We ran HSE06 on a (1 1 0) slab of orthorhombic CsKAgSb (space group Ama2, No. 40) (t_film = 5.1 Å) (remark: doubtful: it includes the strain energy of another functional's geometry) and found that its surface energy is 0.30 J/m2.

We ran MACE-MPA-0 (machine-learned potential) on a (1 0 0) slab of orthorhombic GaAlBAs3 (space group Imm2, No. 44) (t_film = 7.5 Å) and found that its surface energy is 0.48 J/m2.

When a (0 0 1) slab of monoclinic Mn2VS4 (space group C2/m, No. 12) (t_film = 10.4 Å) is calculated with r2SCAN, the surface energy is 1.17 J/m2.

We ran PBEsol on a (1 1 0) slab of tetragonal ordered MgIn0.75Ga0.25 (space group P4/mmm, No. 123) (t_film = 11.3 Å) and found that its surface energy is 0.72 J/m2.

When the (001) surface of CuAu2Te4 (space group C2/m) (12.1 Å film) is calculated with AM05, the surface energy is 0.24 J/m2.

When the (110) surface of MgPtAs (space group F-43m) (10.7 Å film) is calculated with r2SCAN+SOC (remark: doubtful: it includes the strain energy of another functional's geometry), the surface energy is 0.94 J/m2.

We ran r2SCAN+SOC on a (1 0 0) slab of tetragonal Ta5Mo2 (space group I4/mmm, No. 139) (t_film = 8.1 Å) (remark: doubtful: it includes the strain energy of another functional's geometry) and found that its surface energy is 3.11 J/m2.

When the (101) surface of ScCuOS (space group P4/nmm) (6.6 Å film) is calculated with HISS (remark: doubtful: it includes the strain energy of another functional's geometry), the surface energy is 0.33 J/m2.

When the (11-20) surface of Mg2HgZnS4 (space group P3m1) (4.0 Å film) is calculated with r2SCAN, the surface energy is 0.32 J/m2.

When the (100) surface of CaZn2Si2 (space group I4/mmm) (6.3 Å film) is calculated with vdW-DF3-opt2 (remark: doubtful: it includes the strain energy of another functional's geometry), the surface energy is 1.04 J/m2.

We ran PBEsol on a (1 1 0) slab of orthorhombic Li2SiO3 (dilithium metasilicate) (space group Cmc21, No. 36) (t_film = 4.7 Å) and found that its surface energy is 0.99 J/m2.

We ran MACE-MPA-0 (machine-learned potential) on a (1 1 0) slab of tetragonal Si2C (disilicon carbide) (space group I41/amd, No. 141) (t_film = 5.7 Å) and found that its surface energy is 2.02 J/m2.

We ran r2SCAN on a (1 1 0) slab of bcc elemental iron (space group Im-3m, No. 229) (t_film = 11.8 Å) and found that its surface energy is 2.54 J/m2. Experiment gives Fe (Im-3m) a mean surface energy of 2.1 J/m² (generally measured just below the melting point).

We ran HSE06 on a (1 1 0) slab of tetragonal Pt4Au5 (space group I4/mmm, No. 139) (t_film = 12.1 Å) (remark: doubtful: it includes the strain energy of another functional's geometry) and found that its surface energy is 1.66 J/m2.

When a (1 0 1) slab of tetragonal TiCuSn4 (space group P4/mcc, No. 124) (t_film = 6.3 Å) is calculated with HSE06 (remark: doubtful: it includes the strain energy of another functional's geometry), the surface energy is 0.65 J/m2.

When the (001) surface of rock-salt YSb (space group Fm-3m) (9.2 Å film) is calculated with r2SCAN+rVV10, the surface energy is 0.74 J/m2.

We ran vdW-DF2 on a (11-20) slab of trigonal ZnHfN2 (space group P3m1, No. 156) (t_film = 4.8 Å) (remark: doubtful: it includes the strain energy of another functional's geometry) and found that its surface energy is 1.61 J/m2.

When a (1 0 0) slab of tetragonal Na2CdTiO4 (space group I-4, No. 82) (t_film = 10.2 Å) is calculated with HSE06, the surface energy is 0.91 J/m2.

We ran PBEsol on a (1 1 0) slab of tetragonal Hf2NbCN2 (space group I4mm, No. 107) (t_film = 9.0 Å) and found that its surface energy is 1.70 J/m2.

We ran r2SCAN+SOC on a (1 1 0) slab of tetragonal Fe2AlSi (space group P4/mmm, No. 123) (t_film = 3.9 Å) and found that its surface energy is 1.70 J/m2.

We ran PET-OMat-S (machine-learned potential) on a (11-20) slab of trigonal ordered Sr0.5Ca0.5AuSn (space group P-3m1, No. 164) (t_film = 4.8 Å) and found that its surface energy is 0.62 J/m2.

When a (1 1 0) slab of cubic MgPtAgGa (space group F-43m, No. 216) (t_film = 11.1 Å) is calculated with PBEsol, the surface energy is 1.00 J/m2.

We ran MACE-MPA-0 (machine-learned potential) on a (1 1 0) slab of orthorhombic HfNbN2 (space group Pbcm, No. 57) (t_film = 8.0 Å) and found that its surface energy is 2.09 J/m2.

When the (001) surface of UPt (space group Cmcm) (4.0 Å film) is calculated with PBEsol+SOC, the surface energy is 1.73 J/m2.

When a (0 1 0) slab of monoclinic Rb4Au2O (space group C2/m, No. 12) (t_film = 6.5 Å) is calculated with r2SCAN+D3(BJ), the surface energy is 0.28 J/m2.

When a (1 1 0) slab of tetragonal WTiO4 (space group I41md, No. 109) (t_film = 9.5 Å) is calculated with r2SCAN, the surface energy is 1.00 J/m2.

We ran PBEsol on a (1 0 0) slab of tetragonal ordered In0.8Ga0.2P0.8As0.2 (space group I-4m2, No. 119) (t_film = 4.1 Å) and found that its surface energy is 0.56 J/m2.

We ran PET-OMat-S (machine-learned potential) on a (11-20) slab of Nb2CuC MAX phase (t_film = 6.2 Å) and found that its surface energy is 2.11 J/m2.

We ran r2SCAN on the (110) surface of RhCo2Ni2Al5 (space group P4/mmm) (6.1 Å film) and found that its surface energy is 2.02 J/m2.

We ran PBEsol on a (0 1 0) slab of monoclinic ordered Mg0.2Cd0.8Se0.4Te0.6 (space group Cm, No. 8) (t_film = 8.9 Å) and found that its surface energy is 0.29 J/m2.

When the (110) surface of In2AsSb (space group I-42d) (13.4 Å film) is calculated with PBEsol, the surface energy is 0.49 J/m2.

When a (1 0 0) slab of orthorhombic MgGa (space group Cmcm, No. 63) (t_film = 9.8 Å) is calculated with PET-MAD-S 1.6 (machine-learned potential), the surface energy is 0.87 J/m2.